Simulation summary

MgPdAl (P-62m)
functional: r2SCAN meta-GGA
ρ: 5.37 g/cm³
E$_{hull}$ (compound itself excluded from the hull): 69 meV atom⁻¹
cohesive energy: 3.73 eV atom⁻¹
density of states at the Fermi level: 0.33 per eV per atom

Mo3 Zr1 (Pm$\bar{3}$n)
functional: r2SCAN meta-GGA
ρ: 9.07 g/cm³
E$_{hull}$ (compound itself excluded from the hull): 354 meV atom⁻¹
cohesive energy: 5.39 eV atom⁻¹
density of states at the Fermi level: 1.01 per eV per atom

Ge1 O7 Th1 W1 (R3m)
functional: r2SCAN meta-GGA
ρ: 4.13 g/cm³
E$_{hull}$ (compound itself excluded from the hull): 116 meV atom⁻¹
cohesive energy: 6.39 eV atom⁻¹

I3 O1 W1 (Immm)
functional: r2SCAN+rVV10
ρ: 6.41 g/cm³
cohesive energy: 3.88 eV atom⁻¹

In1 S2 Y1 (R$\bar{3}$m)
functional: r2SCAN meta-GGA
ρ: 4.32 g/cm³
E$_{hull}$ (compound itself excluded from the hull): 58 meV atom⁻¹
cohesive energy: 4.73 eV atom⁻¹

Heusler Co$_{2}$TiAl (Fm$\bar{3}$m)
functional: r2SCAN meta-GGA
ρ: 6.49 g/cm³
E$_{hull}$ (compound itself excluded from the hull): -85 meV atom⁻¹
cohesive energy: 5.04 eV atom⁻¹
density of states at the Fermi level: 0.25 per eV per atom

Al1 N4 Ta1 Zn2 (I$\bar{4}$)
functional: r2SCAN meta-GGA
ρ: 6.85 g/cm³
E$_{hull}$ (compound itself excluded from the hull): 1 meV atom⁻¹
cohesive energy: 5.13 eV atom⁻¹

Os1 Sc2 Zn1 (Fm$\bar{3}$m)
functional: r2SCAN meta-GGA
ρ: 8.35 g/cm³
E$_{hull}$ (compound itself excluded from the hull): 24 meV atom⁻¹
cohesive energy: 4.89 eV atom⁻¹
density of states at the Fermi level: 0.45 per eV per atom